The point defect In$_\text{P}$ in zinc blende indium phosphide (F$\bar{4}$3m) (overall spin moment 3 μB when the defect charge is +1, 2 μB when it is 0) was studied in hybrid DFT (HSE06) (remark: from an extrapolated curve; such barriers missed their lab check, and real ones can be far lower), where its classical capture barrier from the configuration-coordinate curves (electron capture at charge +1) equals 0.12 eV.